Calculated properties

Calculations on a neutral P vacancy defect (VP) in Rb2AsP2 (Fmmm) (30-atom cell, from the pure elements) with r2SCAN yield a defect formation energy of 1.39 eV.

Calculations on a neutral Ba vacancy defect (VBa) in Ba2GeTe5 (Cm) (32-atom cell, from the pure elements) with optB88-vdW (remark: doubtful: it includes the strain energy of another functional's geometry) yield a defect formation energy of 4.65 eV.